Si dangling bond (backed by three O) with As in place of the Si near the interface of SiO2 on Si0.75Ge0.25(110) strained to Si, 4.3 Å into the a-SiO2 from interface 2 by HISS (remark: one site in one model; not checked against measurements) → passivation reaction energy (negative if exothermic) exchanging atoms with grey As and Si (Fermi level at mid-gap of Si0.75Ge0.25) 2.11 eV